{"compound": "rhombohedral ordered IrSbTe0.25S0.75", "space_group": "#146", "method": "HSEsol", "remark": "doubtful: it includes the strain energy of another functional's geometry", "energy of mixing from IrSbTe and IrSbS in the P213 structure [meV/atom]": 58.09}